First-principles data

Ti2CrMo3N6 (space group P-31m); MACE-MPA-0 (machine-learned potential); atomic volume: 10 A^3/atom
monoclinic Na2MgSiO4 (space group Pc, no. 7), neutral vacant oxygen site (site 2 of 4), 32-atom cell, from the pure elements; DFT (PBE); formation energy: 5.9 eV
rhombohedral ordered Ga0.5Al0.5P0.75As0.25 (space group R3m, no. 160), neutral aluminum on the gallium site (next to 4 P), 32-atom cell; PBE0@PBE; calculated max. energy gap near EF: 2.720 eV; calculated E_LUMO − E_HOMO: 2.720 eV
monoclinic ordered Si2.5Ge0.5N4 (space group Pm, no. 6); DFT (PBE); bulk modulus B: 223 GPa
wurtzite CuCl (space group P63mc), (10-10) surface, 6.4 Å film; DFT (PBE); CBM depth below vacuum: 3.6 eV
hexagonal ScAgO2 (space group P63/mmc, no. 194), neutral silver on the scandium site, 32-atom cell; AM05 (remark: doubtful: the moment doesn't fit the electron count, so bands are partly filled on this k-mesh); total spin magnetic moment of the cell: 1.626 Bohr magnetons; largest atomic spin magnetic moment: 0.492 Bohr magnetons
SbInSeTe2, neutral vacant tellurium site (next to 3 Sb) in a sheet, 35-atom cell; DFT (PBEsol) (remark: doubtful: the k-points may have missed a band edge, or a crossing of bands); ionization energy: 4.6 eV
monoclinic ordered Hf0.5Ti0.5O2(010) (space group Pc, no. 7), 9.9 Å film; MACE-MPA-0 (machine-learned potential); γ_surf: 1.2 J m-2
beta-Si3N4 (space group P63/m); HSE06@PBE; calculated max. energy gap near EF: 5.762 eV; calculated E_LUMO − E_HOMO: 5.762 eV [observed: Si3N4 (amorphous): band gap = 5.0 eV (approximate value)]
4H-silicon carbide(10-10), 8.0 Å film, hydrogen-capped; PBE+D3; ionization energy: 5.1 eV
Ni3Fe (space group I4/mmm), (100) surface, 3.5 Å film; DFT (PBEsol); average distance from each atom to its closest neighbor: 2.372 Å; distance between the top and bottom atomic planes of the slab: 1.662 Å; shortest interatomic contact: 2.368 Å
tetragonal CZTS (space group I-4, no. 82); PBE+D3; calculated max. energy gap near EF: 0.318 eV; calculated E_LUMO − E_HOMO: 0.210 eV
trigonal MnAs2O6 (space group P-31m, no. 162); DFT (PBE); largest atomic spin magnetic moment: 4.852 Bohr magnetons
orthorhombic ordered Zr0.75Ti0.25Se2 (space group Pmm2, no. 25), 2D form, 1 layer; PBE+D3(BJ); cleavage energy: 0.4 J m-2
nickel subsulfide, (10-11)-oriented film, about 8 Å thick; DFT (LDA); DOS within ~0.2 eV of EF: 0.593 states/eV per atom
tetragonal ZrSn3O8 (space group I-42m, no. 121); DFT (r2SCAN); enthalpy of formation: -2.2 eV/atom